First-principles data

Within HSE06 + spin-orbit coupling, mobile electrons in orthorhombic Al2HfO5 in Cmcm, #63 is found to have a S at carrier concentration 1e+18 cm⁻³ and T = 900 K of -652 uV/K, a S at carrier concentration 1e+19 cm⁻³ and T = 900 K of -456 uV/K, a S at carrier concentration 1e+20 cm⁻³ and T = 900 K of -275 uV/K and a S at carrier concentration 1e+21 cm⁻³ and T = 900 K of -129 uV/K.
Mobile electrons in 2H-LiNbS2 was studied in r²SCAN + spin-orbit coupling (remark: The undoped crystal's own electrons and holes change the coefficient by 10 μV/K or more up to 10¹⁹ per cm³ at 900 K, and the second set's often at heavier doping and lower temperature too. Those values hang on the gap, and on giving electrons and holes the same relaxation time. r2SCAN usually makes a gap too narrow. HSE06 gives these bands a gap of 1.13 eV), where its S at carrier concentration 1e+18 cm⁻³ and T = 900 K equals -306 uV/K, its S at carrier concentration 1e+19 cm⁻³ and T = 900 K equals -528 uV/K, its S at carrier concentration 1e+20 cm⁻³ and T = 900 K equals -344 uV/K and its S at carrier concentration 1e+21 cm⁻³ and T = 900 K equals -162 uV/K.